{"formula": "Ag8Nb", "sg": "I4/mmm, tetragonal", "xc": "r2SCAN", "remark": "without LO-TO splitting", "highest zone-center phonon frequency [cm⁻¹]": 172}